Computed values

a-Ga$_2$O$_3$, O atom (bonded to 3 Ga; 2.70 Å from the defect) at an O vacancy (charge 0; the missing O was bonded to 3 Ga; nearest metals Ga at 1.6 Å, Ga at 1.7 Å, Ga at 1.8 Å, Ga at 3.2 Å and Ga at 3.4 Å) by HSE06 on r2SCAN geometries (remark: such values missed their lab check; a learned potential made the glass) -> ¹⁷O quadrupolar coupling constant C_Q 6.23 MHz
F-terminated m-HfO$_2$(-111) (18.3 F nm⁻²), surface Hf atom (bonded to 5 F and 3 O, and to N of the adsorbate; 1.6 Å below the adsorbate-free surface's top heavy atom) beside intact adsorbed N2H4, at a coverage of 0.76/nm² by r2SCAN ΔSCF on r2SCAN+rVV10 geometries (remark: its lab check passed, but had no case like this; the surface is metastable, as it has a lower form; its calibration, in a metal, may not carry over; a bond of the surface opens; less sure for a transition metal in a compound) -> Hf 4f7/2 binding energy (referenced to the vacuum level of the adsorbate-free surface, calibrated to one measured line) 24.82 eV
amorphous indium-zinc oxide (5:1 In:Zn), O atom (bonded to 2 In and 2 Zn; 2.61 Å from the defect) at an O vacancy (charge +2; the missing O was bonded to 2 In and 1 Zn; nearest metals Zn at 2.3 Å, In at 2.3 Å, In at 2.5 Å, Zn at 3.0 Å and Zn at 3.1 Å) by LAK on r2SCAN geometries (remark: such values missed their lab check; a learned potential made the glass) -> ¹⁷O quadrupolar coupling constant C_Q 1.30 MHz
a-In–Ga–Zn–O with cation ratio In:Ga:Zn = 5:1:3, In atom (with a share of the trapped electrons; neighbours O at 2.16, 2.18, 2.23 and 2.28 Å; nearest metal Ga at 2.86 Å; 2.08 Å from the defect) at an O vacancy holding one H (charge -1; as H on metal; the missing O was bonded to 2 In, 1 Ga and 1 Zn; nearest metals Ga at 1.8 Å, In at 2.1 Å, In at 2.2 Å, Zn at 2.2 Å and In at 3.5 Å) by HSE06 ΔSCF on r2SCAN geometries (remark: not checked against measurements; a learned potential made the glass; it may ionize in a larger cell; metals trap two of the electrons, and in HSE06 such forms are almost never as stable as charge +1; without the cell's charged background, about 0.2 eV higher per unit of positive charge) -> In 3d binding energy relative to the average for indium in the defect-free film -0.64 eV
gas-phase dissociative electron attachment e⁻ + GaMe2(iBu) → GaMe2⁻ + iBu by CCSD(T)//ωB97X-D3(BJ) (remark: not checked against measurements) -> 0 K thermochemical threshold energy 2.13 eV
MoSi2 (I4/mmm), O migration by the interstitial mechanism, at the highest saddle for diffusion in three dimensions, O next to 2 Si by r2SCAN -> lower local-mode energy ħω_⊥ of oxygen transverse to the path (frozen host) 35 meV, higher O vibrational frequency ħω normal to the jump path in a rigid host lattice 107 meV
clean C54 TiSi$_2$(001) surface, intact adsorbed MoOCl4, at a coverage of 0.64/nm² by r2SCAN on r2SCAN+rVV10 geometries (remark: the thin slab distorts; the surface is metastable, as it has a lower form; partly dissociated, with a bond stretched by over 18%; at best metastable, as a reacted form is lower) -> adsorbate-modified work function 5.22 eV
a-In–Ga–Zn–O with cation ratio In:Ga:Zn = 2:1:2, O atom (bonded to 2 In and 1 Zn; 3.31 Å from the defect) at interstitial H (charge +1; as a hydroxyl; nearest metals In at 2.5 Å, In at 2.5 Å, In at 2.7 Å, Zn at 3.0 Å and In at 3.3 Å) by LAK on r2SCAN geometries (remark: such values missed their lab check; a learned potential made the glass; the sign means little, as η is near 1) -> ¹⁷O quadrupolar coupling constant C_Q 4.52 MHz
ordered Hf$_{0.5}$Zr$_{0.5}$O$_2$ (Pc), pair made of Mg replacing Hf and Y replacing Hf, polar orthorhombic phase, Hf and Zr in alternate (001) planes, charge 0, spin 1/2, about C1 symmetry, nucleus: O with 2 Hf at 2.09 to 2.13 Å, 1 O at 2.17 Å and 1 Zr at 2.21 Å, 2.17 Å from the atom with the most spin by HSE06 (remark: a lower, rearranged state exists) -> integrated p spin density inside the atomic PAW sphere 0.307 electrons
m-ZrO$_2$, pair made of Al replacing Zr and C replacing O, charge 0, spin 1/2, on the O site with 3 Zr at a mean 2.09 Å, about C1 symmetry, nucleus: C with 1 O at 1.45 Å, 1 Al at 1.95 Å and 2 Zr at 2.22 to 2.78 Å, part of the defect and with the most spin by HSE06 (remark: this charge is never the stable one) -> ¹³C hyperfine A-tensor eigenvalue closest to zero 14.2 MHz, middle principal component of the carbon-13 HFC tensor (ordered by magnitude) 22.2 MHz, largest-magnitude principal value of the ¹³C hyperfine tensor 215 MHz, core polarisation term of the ¹³C isotropic HFCC -75.9 MHz
the reaction HCOOH* → HCO* + OH* on Ru(10-15) precovered with 1.8 PhEt per nm², 1.69 nm² cell, PhEt: ethylbenzene by optB88-vdW//rev-vdW-DF2 (remark: the same calculation in rev-vdW-DF2 missed its lab check on clean surfaces' barriers; the clean surface's cell may differ in width) -> transition-state energy relative to that on the clean surface, both referenced to the gas phase -0.14 eV
amorphous indium-gallium oxide (3:1 In:Ga), O atom (neighbours Ga at 1.86 Å (which has 5 O), In at 2.02 Å (4 O), In at 2.20 Å (6 O)), melt-quench model no. 7, without defects, 1 eV smearing, energy calibration from the experimental ZnO peak position by r2SCAN with a full core hole (remark: such values missed their lab check; a learned potential made the glass) -> leading-edge position of the O K-edge XAS at σ$_{abs}$ = 0.25 Mb 531.21 eV, centroid energy of the O K-edge absorption spectrum between 528 and 548 eV 538.43 eV, position of the 1st of 3 absorption peaks at the O K edge 533.0 eV, position of the 2nd of 3 oxygen K-edge absorption peaks 535.8 eV, O K-edge XANES peak position (peak 3 of 3) 540.2 eV